First-principles data

| crystal | space group | case | method | calculated lowest direct bandgap [eV] |
|---|---|---|---|---|
| Sc3GaN4 | C2/m | - | DFT (PBEsol) | 1.249 |
| orthorhombic AuAlSSe | No. 24 | same cell size and shape as AgAlSSe | DD-r2SCANH | 2.152 |
| hexagonal ScAlCO | No. 186 | -1.6% uniaxial deformation along [1-100] | DD-RSH-CAM | 3.664 |
| tetragonal LuCuOS | No. 129 | pressurized to 5 GPa | HSE06 hybrid DFT | 2.760 |
| monoclinic Ba2CN2Br2 | No. 12 | under biaxial strain of -1.5% in the (001) plane | HSE06 hybrid DFT | 5.261 |
| rhombohedral zinc thioaluminate | No. 166 | - | r2SCAN+rVV10 | 2.056 |
| monoclinic ordered Cd0.6Zn0.4S0.2Te0.8 | No. 8 | under biaxial strain of -1.2% in the (010) plane | DFT-LDA | 0.616 |
| orthorhombic Hf2GeTiO8 | No. 35 | - | HSE06 hybrid DFT | 3.793 |